DFT results

Task: estimate the HSEsol result for Pb2Sn4TeSSe4 (Cmmm) (remark: doubtful: it includes the strain energy of another functional's geometry).
Answer: enthalpy of mixing ΔH_mix from the I4/mmm end members PbSn₂SSe₂ and PbSn₂TeSe₂ 12.47 meV per atom